Computed values

With r²SCAN, we obtain for La3Ni3Sn in P6_3/m, no. 176 a real relative permittivity (n² − k²) at 633 nm of -2.4 and a dielectric loss factor ε″ at 633 nm wavelength of 28.

Calculations on PaPd6Cu in P4/mmm, no. 123 with r²SCAN yield a real relative permittivity (n² − k²) at 633 nm of 5.7 and a dielectric loss factor ε″ at 633 nm wavelength of 23.